We ran r²SCAN on a neutral V-on-Hf antisite (next to 12 Fe and 4 Hf) in Hf3VFe8 [R3m] (36-atom cell, from the pure elements) (remark: doubtful) and found that its formation energy is 0.9 eV.

When a neutral O vacancy (4-fold site) in Ba2LaZrO6 [C2/m] (30-atom cell, from the pure elements) is calculated with MACE-MPA-0 (machine-learned potential), the formation energy is -0.9 eV.

We ran HSE06 on Ag substituting for Hg (site 2 of 2) in Hg2Mo2O7 [P-1] (1 in 8) and found that its theoretical widest gap near the Fermi level is 1.204 eV, its theoretical gap between filled and empty levels is 0.962 eV, its net spin moment of the cell is 1 μB and its largest spin moment on one atom is 0.136 μB.

We ran r²SCAN on a Hᵢ⁰ center in Zr₅Ag [P4/mmm, no. 123] (24-site supercell) and found that its density of states within about 0.4 eV of the Fermi level is 0.988 states/eV per atom.

When Pb3SSe2 [P21/m] is calculated with PET-OMAD-S (machine-learned potential), the bulk modulus is 49 GPa.

When the (001) VW₅Mo₆ surface [Immm, no. 71] (slab thickness = 13.3 Å) is calculated with r²SCAN, the work function is 4.7 eV.

We ran HSE06 on MgAlNO [Pca2₁, no. 29] and found that its lattice constant a is 5.523 Å, its lattice constant b is 6.352 Å and its lattice constant c is 5.057 Å.

We ran PBEsol on La₃NdTe₄Cl₄ [I4mm, no. 107] and found that its formation energy is -2.0 eV/atom.

We ran SG4 on a Hg_{Zn} center in Ba₃Zn₂Sn₂ [C2/m, no. 12] (sublattice concentration 1/8) and found that its density of states within about 0.4 eV of the Fermi level is 0.675 states/eV per atom.

We ran PET-OMat-S (machine-learned potential) on LaScMn₆Rh₆P₈ [P-6m2, no. 187] and found that its shear modulus (Hill average) is 81.44 GPa, its Young's modulus (Hill average) is 202.3 GPa, its elastic constant C11 is 231.1 GPa, its elastic constant C12 is 72.16 GPa, its elastic constant C13 is 86.00 GPa and its elastic constant C33 is 225.7 GPa.

When the (010) TiCu₂ surface [Cmcm, no. 63] (slab thickness = 6.8 Å) is calculated with r²SCAN (remark: doubtful: it includes the strain energy of another functional's geometry), the surface energy is 1.8 J/m2.

We ran PBEsol on Rb2PdPtO4 [Amm2] and found that its lowest optical phonon at the zone centre (negative if imaginary) is 59.44 cm⁻¹.